Calculated properties

According to HSE06, Al substituting for Cu in CuPN2 in I-42d (1 in 8) (remark: doubtful: it includes the strain energy of another functional's geometry) has a substitution energy of 3.4 eV.
According to LDA, Ga_{In} in InLa₇ in Fm3̄m, No. 225 (1 in 4) (remark: doubtful: it includes the strain energy of another functional's geometry) has a substitution energy of 0.4 eV.